Computed values

hexagonal Ni2In
functional: derived from the RPA on formation and cohesion (on PBEsol's orbitals)
RPA formation energy of the compound per In atom: -0.10 eV